LDA gives wurtzite AlN with Be on 2.08% of the cation sites and O on 2.08% of the anion sites (stress-free, one quasi-random Al47BeN47O cell, single domain) (remark: not checked against measurements) a C11 of 388 GPa, a C12 of 140 GPa, a C13 of 111 GPa, a C33 of 368 GPa and a C44 of 114 GPa.
HSE06 gives wz-Al0.75Sc0.25N:Ca,Ti with 8.33% Ca and 8.33% Ti as percentages of all cation sites (0 GPa, Al28Sc12Ti4Ca4N48 quasirandom supercell, single configuration, one polar domain) (remark: not checked against measurements) a C11 of 285 GPa, a C12 of 145 GPa, a C13 of 127 GPa, a C33 of 202 GPa and a C44 of 96 GPa.
r2SCAN+rVV10 predicts that wz-GaN:Zn,Hf with 4.17% Zn and 4.17% Hf as percentages of all cation sites (0 GPa, Ga44Zn2Hf2N48 quasirandom supercell, single configuration, one polar domain) (remark: not checked against measurements) has a C11 of 346 GPa, a C12 of 137 GPa, a C13 of 105 GPa, a C33 of 373 GPa and a C44 of 91 GPa.
r2SCAN+rVV10 gives wz-GaN:Zn,Ti with 8.33% Zn and 8.33% Ti as percentages of all cation sites (film orientation (0001), 0% biaxial strain, single quasi-random Ga40Zn4Ti4N48 supercell, mono-domain) (remark: not checked against measurements) a C11 of 338 GPa, a C12 of 139 GPa, a C13 of 107 GPa, a C33 of 356 GPa and a C44 of 87 GPa.